Computed values

PdNiTe4 [P2/m] was studied in r²SCAN+D3(BJ) (remark: without LO-TO splitting), where its highest-frequency Γ mode without LO–TO splitting equals 220 cm⁻¹.

trigonal La2Pd3NiAl2 [P3m1] was studied in PET-OMat-S (machine-learned potential), where its lowest zone-centre optic mode frequency (negative when imaginary) equals 53.19 cm⁻¹.

rhombohedral CsK2InCl6 [R3] was studied in DFT-LDA, where its elastic stiffness coefficient c33 equals 20.12 GPa, its elastic stiffness coefficient c44 equals 6.25 GPa, its polycrystalline Poisson's ratio ν (Hill average) equals 0.378, its isotropic aggregate VP equals 3.013 km s⁻¹, its transverse elastic wave velocity in the polycrystal equals 1.335 km s⁻¹ and its Debye temperature ΘD from the average sound velocity equals 142.9 K.

Within DFT (r2SCAN), Zn3CdS4 [P63mc] is found to have a lattice thermal conductivity (κxx + κyy + κzz)/3 at 300 K of 14.45 W m-1 K-1, a κ_lat ⊥ c at 300 K of 13.99 W m-1 K-1, a κL along the c axis at 300 K of 15.37 W m-1 K-1 and a mean phonon thermal conductivity κph at 300 K, excluding phonon-isotope scattering of 15.18 W m-1 K-1.

Within PET-OMAD-S (machine-learned potential), rhombohedral V4Mo [R-3m] (at 12 gigapascals) is found to have a lowest zone-centre optic mode frequency (negative when imaginary) of 185.7 cm⁻¹.

monoclinic Ga4TeSeS2 [Cm] ((100) plane strained biaxially by +1%) was studied in HSEsol, where its calculated electronic band gap equals 1.42 eV.

tetragonal BeCu2Cl4 [I-42m] (at 4 gigapascals) was studied in PET-OMat-S (machine-learned potential), where its lowest zone-centre optic mode frequency (negative when imaginary) equals 54.78 cm⁻¹.

tetragonal In2Ga2AlSb5 [I-4m2] was studied in optB88-vdW, where its mean atomic volume equals 33.0 Å³ per atom.

Within rVV10, SiTeS [Ima2] is found to have an E_f of -0.32 eV atom⁻¹.

trigonal Hf4Al2CN [P-3m1] was studied in DFT-LDA, where its DOS within ~0.2 eV of EF equals 0.370 states/eV per atom.

Within B3PW91, monoclinic HfZrS3Se [Cm] is found to have a calculated direct gap Eg,dir of 1.959 eV.

HfZr5In3N3 [Cm] was studied in PET-OMat-S (machine-learned potential) (remark: without LO-TO splitting), where its highest-frequency Γ mode without LO–TO splitting equals 495 cm⁻¹.

Within DFT (r2SCAN), orthorhombic Ba2BiSb2 [Immm] is found to have a lowest zone-centre optic mode frequency (negative when imaginary) of 52.07 cm⁻¹.

Within AM05, cubic In4N3P [P-43m] is found to have an E_f of 0.03 eV atom⁻¹.

hexagonal ScPt2In [P6_3/mmc] was studied in DFT (PBEsol), where its lowest zone-centre optic mode frequency (negative when imaginary) equals 45.08 cm⁻¹, its basal-plane resistivity due to electron-phonon scattering at 300 K equals 21.49 μΩ-cm, its phonon-limited resistivity along the c axis at 300 K equals 31.55 μΩ-cm, its EPC constant λ equals 0.430 and its electronic mean free path at T = 300 K equals 6.149 nm.

Within MACE-MPA-0 (machine-learned potential), TiCu2Co2 [I4/mmm] is found to have a mean atomic volume of 12.4 Å³ per atom.